(100)-oriented LiTeBr4 surface (P-1) by r2SCAN+rVV10 -> surface formation energy 0.18 J/m²